YMg2Pd4Zn (R-3m, #166) by r2SCAN => average Bader volume of Y 14.4 Å3, average Bader volume of Mg 5.8 Å3, average Bader volume of Pd 24.0 Å3, average Bader volume of Zn 13.1 Å3
InTe2O5F (C222_1, #20) by r2SCAN => 5s-projected electron count per In site in the occupied bands 0.5, occupied In 5s band center relative to the valence band maximum -5.49 eV, 5p-projected electron count per In site in the occupied bands 0.7, occupied In 5p band center relative to the valence band maximum -3.97 eV, 5s-projected electron count per Te site in the occupied bands 1.4, occupied Te 5s band center relative to the valence band maximum -7.89 eV
Sr2BiO4 (Pbam, #55) by r2SCAN => enthalpy of formation -2.25 eV atom⁻¹
V7Fe (I4/mmm, #139) by r2SCAN => V 3d partial density of states at the Fermi level per eV per V atom 0.96, Fe 3d partial density of states at the Fermi level per eV per Fe atom 0.47
Gd5Sn3 (P6_3/mcm, #193) by r2SCAN => average Bader volume of Gd 22.7 Å3, average Bader volume of Sn 41.4 Å3
Sr2AlTiS5 (Cmc2_1, #36) by r2SCAN => modulus of rigidity (G) 30.7 GPa, elastic modulus (E) 77.1 GPa, transverse contraction ratio 0.26, ρ_calc 3.39 g/cm3, bulk modulus −V(∂P/∂V) 52.1 GPa, elastic anisotropy (universal index) 0.60
BiMnSn2Se5 (Cmc21) by r2SCAN+rVV10 => 11 component of the elastic stiffness tensor in Voigt notation 51.3 GPa, 12 component of the elastic stiffness tensor in Voigt notation 11.3 GPa, 13 component of the elastic stiffness tensor in Voigt notation 22.1 GPa, 22 component of the elastic stiffness tensor in Voigt notation 41.2 GPa, 23 component of the elastic stiffness tensor in Voigt notation 13.8 GPa, 33 component of the elastic stiffness tensor in Voigt notation 28.0 GPa
C16H14N2O10 (P-1, #2) by r2SCAN+rVV10 shifted to the HSE06 gap => principal refractive index at 589 nm (52° from b) 1.53, index of refraction at 43° to the a-axis for a wavelength of 589 nm 1.84, n (λ = 589 nm, E at 37° to c) 2.32